HfGaSb (I4/mmm) by r2SCAN → ΔH_f -0.40 eV/atom
Ca₂GaPaO₆ (P2₁/c, #14) by r2SCAN → ΔH_f -3.18 eV/atom